{"compound": "SbNb2AsO10", "space_group": "Pm", "system": "+2.4% biaxial strain in the (001) plane", "method": "PBE", "remark": "doubtful", "N(E) within ~0.4 eV of EF [states/eV per atom]": 0.122}
{"compound": "MgRh4O8", "space_group": "R3m, No. 160", "method": "MACE-MPA-0 (machine-learned potential)", "compression modulus [GPa]": 114}
{"compound": "ScBiFe2O6", "space_group": "R3, No. 146", "system": "+1.5% biaxial strain in the (0001) plane", "method": "PBEsol", "N(E) within ~0.2 eV of EF [states/eV per atom]": 0.523, "near-EF spin polarization [%]": -99.87, "maximum local spin moment [Bohr magnetons]": 3.542, "energy difference ΔE with respect to the unstrained lattice [meV per atom]": 4.299, "avg. in-plane stress (+ = tension) [GPa]": 4.359}
{"compound": "FeCoB", "space_group": "Ima2", "system": "+0.75% biaxial strain in the (001) plane", "method": "LDA", "magnetization M [μ_B/atom]": 0.89}
{"compound": "KYS2", "space_group": "R-3m, No. 166", "system": "+0.5% uniaxial strain along [11-20]", "measured": "unstrained KYS2 (α-NaFeO2 type, R-3m): a = 4.022, c = 21.85 Å", "method": "r²SCAN", "c lattice constant [Å]": 21.92, "mass per unit volume [g/cc]": 3.075, "average distance from each atom to its closest neighbor [Å]": 2.870, "shortest K nearest-neighbour distance [Å]": 3.190, "largest K–ligand distance in the first coordination shell [Å]": 3.193, "mean transverse normal strain [%]": -0.122}
{"compound": "NaEuCd2", "space_group": "P4/mmm, No. 123", "system": "on the lattice of NaEuTl2", "method": "PBE", "average distance from each atom to its closest neighbor [Å]": 3.353, "mean distance between the cadmium site and the 14 closest atoms [Å]": 3.599}
{"compound": "Mg2Zn3S4Se", "space_group": "R3m, No. 160", "method": "PBEsol", "volume [Å³ per atom]": 21.2}
{"compound": "Ca3CrReSe7", "space_group": "I4mm", "method": "PBEsol", "magnetization M [μ_B/atom]": 0.29}
{"compound": "GeSi3O8", "space_group": "P-4m2, No. 115", "system": "at 6 GPa", "method": "rev-vdW-DF2", "electron effective mass m* [m0]": 1.06}
{"compound": "Co2GeSi", "space_group": "P21", "system": "-0.5% biaxial strain in the (001) plane", "method": "SevenNet-0 (machine-learned potential)", "energy difference ΔE with respect to the unstrained lattice [meV per atom]": 0.461, "avg. in-plane stress (+ = tension) [GPa]": -1.282}
{"compound": "ScPt3", "space_group": "Pm-3m", "system": "on the lattice of ScGa3", "method": "MACE-MPA-0 (machine-learned potential)", "minimum optical phonon frequency ω_min at the Γ point (imaginary modes negative) [cm⁻¹]": 90.40}
{"compound": "TaNbAsP", "space_group": "Imm2", "system": "+2% biaxial strain in the (001) plane, other dimensions held", "method": "PBEsol", "N(E) within ~0.2 eV of EF [states/eV per atom]": 0.183}